{"compound": "Mo₃Ag", "space_group": "Immm", "method": "optB88-vdW", "volume [Å³/atom]": 16.3}
{"compound": "MgZnSn₂As₄", "space_group": "I-4", "method": "MACE-MPA-0 (machine-learned potential)", "bulk modulus B [GPa]": 56}
{"compound": "Cd4ZnS4Se", "space_group": "R3m", "method": "LDA", "volume [Å³/atom]": 23.2}
{"compound": "InAlB₂As₄", "space_group": "Pmm2", "method": "PBEsol", "bulk modulus B [GPa]": 89}
{"compound": "tetrapalladium sulfide (Pd₄S)", "space_group": "P-42₁c", "method": "HSE06", "average DOS within approximately ±0.2 eV of the Fermi level [states/eV per atom]": 0.362}
{"compound": "Ru₆Zn₂SiGe₃", "space_group": "I4mm", "method": "vdW-DF-cx", "remark": "doubtful: it includes the strain energy of another functional's geometry", "formation energy [eV/atom]": -0.23}
{"compound": "PdTe₅", "space_group": "P-1", "method": "r²SCAN", "average DOS within approximately ±0.4 eV of the Fermi level [states/eV per atom]": 0.437, "maximum phonon frequency at Γ (simulation cell) [1/cm]": 167.4}
{"compound": "InSn", "space_group": "P4/mmm", "method": "WC", "average DOS within approximately ±0.2 eV of the Fermi level [states/eV per atom]": 0.505, "mean carrier speed at the Fermi energy [10⁵ m/s]": 11.22}
{"compound": "In₃AlGaSb₅", "space_group": "Cm", "method": "PBEsol", "G_H [GPa]": 23.80, "VRH Young's modulus [GPa]": 60.89, "maximum phonon frequency at Γ (simulation cell) [1/cm]": 298.4, "ΔH_mix relative to In₃Ga₂Sb₅ (Cm) and In₃Al₂Sb₅ (Cm) [meV/atom]": 0.566, "Poisson's ratio (Voigt–Reuss–Hill average)": 0.280, "hardness (Vickers, empirical estimate) [GPa]": 3.593}
{"compound": "Ti₅InAl₄", "space_group": "P4/mmm", "method": "LDA", "volume [Å³/atom]": 15.8}
{"compound": "Sc₂RhAu", "space_group": "P4/mmm", "method": "PBEsol", "bulk modulus B [GPa]": 133}
{"compound": "In₄AlPAs₄", "space_group": "Imm2", "system": "+1% uniaxial strain along [100]", "method": "HSE06", "volume [Å³/atom]": 26.8}
{"compound": "Li₉NTe₃", "space_group": "Pm-3m", "method": "PET-OMat-S (machine-learned potential)", "remark": "without LO-TO splitting", "ω_max(Γ) [1/cm]": 478}
{"compound": "Mg₂LaAg", "space_group": "F-43m", "method": "rev-vdW-DF2", "formation energy [eV/atom]": -0.20}
{"compound": "orthorhombic beryllium silicon nitride", "system": "+0.8% biaxial strain in the (001) plane", "method": "HSE06", "theoretical minimum direct band gap [eV]": 6.708}
{"compound": "Pb₂Zn₂S₃Se", "space_group": "P3m1", "method": "PET-OMat-S (machine-learned potential)", "formation energy [eV/atom]": -0.52}